Simulation summary

Cs3TeO4F in P-43m, No. 215 by PBEsol -> lowest zone-center optical phonon frequency (negative if imaginary) 32.42 cm-1, mean electronic dielectric constant ε∞ 2.636, long-wavelength refractive index n∞ averaged over polarisation directions 1.624, refractive index difference ne − no 0.000
chalcopyrite ZnSiN2 by HSE06 -> lowest zone-center optical phonon frequency (negative if imaginary) 188.3 cm-1
Pd3Ag in Pm-3m, No. 221, -2.25% biaxial strain in the (001) plane, other dimensions held by EAM (force field) -> lowest zone-center optical phonon frequency (negative if imaginary) 140.1 cm-1
CdHg5Te6 in P3m1, -1.6% uniaxial strain along [0001] by Stillinger-Weber (force field) -> lowest zone-center optical phonon frequency (negative if imaginary) 19.02 cm-1